First-principles data

dissociative ionization of gaseous InH$_2$(NiPr$_2$) into InH(NiPr$_2$) + H⁺ + 2 e⁻ by electron impact by B2GP-PLYP-D3(BJ)//ωB97X-D3(BJ) (remark: not checked against measurements) => thermochemical reaction threshold ΔE(0 K) 16.51 eV
gas-phase dissociative ionization e⁻ + MoOCl(NEt2) → MoCl(NEt2)⁺ (rearranged) + O + 2 e⁻ by PBE0-D3(BJ)//ωB97X-D3(BJ) (remark: not checked against measurements; a ground state's spin is unsure) => thermochemical reaction threshold ΔE(0 K) 12.87 eV
process TeO$_2$F$_2$(g) + e⁻ → TeO$_2$F⁺(g, rearranged) + F(g) + 2e⁻ by PBE0-D3(BJ)//ωB97X-D3(BJ) (remark: not checked against measurements) => thermochemical reaction threshold ΔE(0 K) 13.22 eV
gas-phase dissociative electron attachment e⁻ + SnH(NMe2)2 → Sn(NMe2)2 + H⁻ by PBE0-D3(BJ)//ωB97X-D3(BJ) (remark: not checked against measurements) => thermochemical reaction threshold ΔE(0 K) 0.61 eV
NH$_2$⁻ + O dissociation channel of electron attachment to an isolated H$_2$NO molecule by r2SCAN-D4//ωB97X-D3(BJ) (remark: not checked against measurements) => thermochemical reaction threshold ΔE(0 K) 3.39 eV
electron-induced dipolar dissociation of gaseous SbCl$_2$Br into Cl⁻ and SbClBr⁺ by PBE0-D3(BJ)//ωB97X-D3(BJ) (remark: not checked against measurements) => thermochemical reaction threshold ΔE(0 K) 8.01 eV
the gas-phase dissociative electron attachment e⁻ + Mo(allyl)(CO)2 → Mo(CO)2⁻ + allyl by r2SCAN-D4//ωB97X-D3(BJ) (remark: not checked against measurements; a ground state's spin is unsure) => thermochemical reaction threshold ΔE(0 K) 1.42 eV
gas-phase dissociative ionization e⁻ + Mo(tBu)F5 → Mo(tBu)F4⁺ (as loosely held pieces) + F + 2 e⁻ by ωB97M-V//ωB97X-D3(BJ) (remark: not checked against measurements) => thermochemical reaction threshold ΔE(0 K) 11.09 eV